Computed values

Formula & Space group & System & Method & Remark & Result \\
\hline
CoTiF6 & Fm-3m & - & r2SCAN meta-GGA & not the ground state & lattice parameter a 7.732 Å \\
MgZnCl4 & P2/m & sheet, 2 layers & PBE+D3(BJ) & - & cleaving energy 0.21 J/m^2 \\
ordered Hf0.5Zr0.5N(110) surface & P4/mmm & 4.6 Å thick layer & DFT (PBE) & - & workfunction 2.83 eV \\
sodium perrhenate (NaReO4) & C2/c & neutral interstitial H atom (H_i), 24-atom host supercell & DFT (PBEsol) & doubtful: it relaxed to a cell whose proportions differ from the given one's by over 8% & M_tot per cell 1 Bohr magnetons; largest on-site spin moment 0.550 Bohr magnetons \\